Relaxed structures from a DFT study of the gas-phase protolysis TiCl4 + CH3SH → Ti(CH3S)Cl3 + HCl

They can include metastable forms and fragments. Learned potentials proposed many of the starting structures.

A free molecule (1 C, 3 Cl, 3 H, 1 S and 1 Ti atoms, singlet), relaxed in ωB97X-D3(BJ):
9
pbc="F F F"
Ti 0.866 -0.891 0.64
C -0.859 0.962 -0.816
H -1.682 0.636 -1.466
H -1.143 0.751 0.227
H -0.697 2.043 -0.91
S 0.661 0.101 -1.323
Cl -0.888 -2.134 1.013
Cl 2.654 -2.084 0.433
Cl 1.087 0.616 2.202

The reactants' complex (1 C, 4 Cl, 4 H, 1 S and 1 Ti atoms, singlet), relaxed in ωB97X-D3(BJ):
11
pbc="F F F"
Ti 1.071 -1.147 0.721
Cl 1.818 -2.656 2.109
Cl 0.384 0.345 2.175
Cl -0.494 -2.359 -0.243
Cl 2.964 -0.703 -0.306
C -1.452 1.015 -0.719
H -2.055 0.123 -0.934
H -1.543 1.27 0.345
H -1.787 1.845 -1.354
S 0.245 0.578 -1.122
H 0.85 1.689 -0.671
